DFT results

With DD-RSH-CAM, we obtain for interstitial tungsten (W_{i}) in ordered Mg0.5Zn0.5Se (P-4m2) (atomically ordered alloy) (remark: a lower state may be missing; this method missed its lab check on levels) an emission bandwidth at 300 K for electron capture by a center of charge +3 of 0.30 eV. With DFT-HSE06, we obtain for gold incorporated on the calcium sublattice (Au_{Ca}) in alpha-calcium fluoride an emission bandwidth at 300 K for electron capture by a center of charge 0 of 0.91 eV. Calculations on manganese incorporated on the aluminum sublattice (Mn_{Al}) in YAl3N4 (Cm) (ordered alloy, Wyckoff position 2a, coordinated by 4 N at an average distance of 1.95 Å) with DD-RSH-CAM (remark: this method missed its lab check on levels) yield an emission bandwidth at 300 K for electron capture by a center of charge 0 of 0.63 eV. Calculations on vanadium (V, which isn't a vacancy) on Hf's site in HfO2 (P42/nmc) with DD-RSH-CAM (remark: a charge may not be stable; this method missed its lab check on levels) yield an emission bandwidth at 300 K for electron capture by a center of charge 0 of 0.89 eV. Calculations on silver incorporated on the gallium sublattice (Ag_{Ga}) in ordered Ga0.75Al0.25P (P-43m) (atomically ordered alloy) with DFT-HSE06 yield an emission bandwidth at 300 K for electron capture by a center of charge -1 of 0.24 eV. With DD-RSH-CAM, we obtain for beryllium incorporated on the zirconium sublattice (Be_{Zr}) in zircon (ZrSiO4) (remark: a charge may not be stable) an emission bandwidth at 300 K for electron capture by a center of charge -1 of 0.90 eV. Calculations on interstitial Mo in Zn2SnO4 (P4122) with DD-RSH-CAM (remark: a lower state may be missing; the guest may have taken a host atom's site; this method missed its lab check on levels) yield a PL band width W(300 K) for hole capture by the +3 state of 0.71 eV. With DD-RSH-CAM, we obtain for interstitial Mn in CuAu-ordered GaAlAs2 (P-4m2) (an ordered alloy) (remark: a lower state may be missing; a less sure level; this method missed its lab check on levels) a PL band width W(300 K) for hole capture by the +1 state of 0.42 eV. Calculations on palladium incorporated on the zinc sublattice (Pd_{Zn}) in ordered Mg0.5Zn0.5O (Pmc21) (atomically ordered alloy) with DD-RSH-CAM yield an emission bandwidth at 300 K for electron capture by a center of charge +1 of 0.69 eV. With DFT-HSE06, we obtain for interstitial manganese (Mn_{i}) in tetragonal lead titanate (P4mm) (remark: a lower state may be missing; this method missed its lab check on levels) a PL band width W(300 K) for hole capture by the +2 state of 0.45 eV. With DD-RSH-CAM, we obtain for potassium incorporated on the boron sublattice (K_{B}) in cubic boron nitride (remark: not converged with the cell's size) an emission bandwidth at 300 K for electron capture by a center of charge -1 of 0.75 eV. With DD-RSH-CAM, we obtain for molybdenum incorporated on the indium sublattice (Mo_{In}) in ordered In0.25Al0.75As (P-43m) (atomically ordered alloy) an emission bandwidth at 300 K for electron capture by a center of charge +1 of 0.26 eV. Calculations on manganese incorporated on the hafnium sublattice (Mn_{Hf}) in ordered Hf0.5Zr0.5O2 (P-1) (atomically ordered alloy) with DD-RSH-CAM (remark: this method missed its lab check on levels) yield an emission bandwidth at 300 K for electron capture by a center of charge -1 of 0.88 eV. With DFT-HSE06, we obtain for germanium incorporated on the sulfur sublattice (Ge_{S}) in galena (lead sulfide) (remark: a lower state may be missing; this method missed its lab check on levels) an emission bandwidth at 300 K for electron capture by a center of charge -1 of 0.24 eV. With DFT-HSE06, we obtain for rhenium incorporated on the arsenic sublattice (Re_{As}) in monoclinic arsenic triselenide (P21/c) (occupying 4e with 3 Se neighbours at an average 2.43 Å) (remark: a lower state may be missing) a PL band width W(300 K) for hole capture by the -1 state of 0.33 eV. Calculations on Fe on Mg's site in Mg3CdTe4 (P-43m) (an ordered alloy) with DD-RSH-CAM (remark: this method missed its lab check on levels) yield an emission bandwidth at 300 K for electron capture by a center of charge +1 of 0.29 eV. Calculations on strontium incorporated on the boron sublattice (Sr_{B}) in Al7BN8 (Cm) (atomically ordered alloy) with DD-RSH-CAM (remark: a charge may not be stable; this method missed its lab check on levels) yield an emission bandwidth at 300 K for electron capture by a center of charge 0 of 0.66 eV. With DD-RSH-CAM, we obtain for interstitial argon (Ar_{i}) in trigonal yttrium oxyfluoride (remark: a lower state may be missing; the carriers may be the host's own; a charge may not be stable; this method missed its lab check on levels) an emission bandwidth at 300 K for electron capture by a center of charge +1 of 0.80 eV. With DFT-HSE06, we obtain for vanadium incorporated on the aluminum sublattice in ordered Ga0.125Al0.875N (Cm) (ordered compound, not a random alloy, Wyckoff site 4b, 4 × N at d_avg = 1.89 Å) (remark: this method missed its lab check on levels) an emission bandwidth at 300 K for electron capture by a center of charge +1 of 0.66 eV. With DD-RSH-CAM, we obtain for arsenic incorporated on the sulfur sublattice (As_{S}) in ordered ZnSe0.25S0.75 (P-43m) (atomically ordered alloy) (remark: this method missed its lab check on levels) an emission bandwidth at 300 K for electron capture by a center of charge 0 of 0.42 eV. Calculations on iridium incorporated on the niobium sublattice (Ir_{Nb}) in ferroelectric lithium niobate (R3c) with DFT-HSE06 yield a PL band width W(300 K) for hole capture by the -1 state of 0.67 eV. Calculations on strontium incorporated on the beryllium sublattice (Sr_{Be}) in wurtzite beryllium oxide with DD-RSH-CAM (remark: the carriers may be the host's own) yield an emission bandwidth at 300 K for electron capture by a center of charge +1 of 0.92 eV. Calculations on carbon incorporated on the indium sublattice (C_{In}) in ordered In0.25Al0.75P (P-43m) (atomically ordered alloy) with DD-RSH-CAM (remark: a charge may not be stable; this method missed its lab check on levels) yield a PL band width W(300 K) for hole capture by the 0 state of 0.51 eV. With DFT-HSE06, we obtain for B substituting for Zn in zinc blende ZnS (remark: a charge may not be stable; this method missed its lab check on levels) a PL band width W(300 K) for hole capture by the 0 state of 0.57 eV. Calculations on gold incorporated on the gallium sublattice (Au_{Ga}) in ordered Ga0.25Al0.75P (P-43m) (atomically ordered alloy) with DFT-HSE06 yield a PL band width W(300 K) for hole capture by the -2 state of 0.26 eV. Calculations on K on Mg's site in MgAl2O4 spinel (Fd-3m) with DFT-HSE06 (remark: not checked against measurements) yield an emission bandwidth at 300 K for electron capture by a center of charge 0 of 0.82 eV. Calculations on silicon incorporated on the oxygen sublattice (Si_{O}) in cubic lanthanum oxide (Ia-3) with DFT-HSE06 (remark: an unsure finite-size correction) yield an emission bandwidth at 300 K for electron capture by a center of charge +6 of 0.53 eV. With DFT-HSE06, we obtain for zirconium incorporated on the barium sublattice (Zr_{Ba}) in rhombohedral barium titanate (remark: not converged with the cell's size) a PL band width W(300 K) for hole capture by the +1 state of 0.67 eV. Calculations on titanium incorporated on the aluminum sublattice (Ti_{Al}) in rhombohedral lanthanum aluminate with DD-RSH-CAM (remark: this method missed its lab check on levels) yield a PL band width W(300 K) for hole capture by the 0 state of 0.77 eV.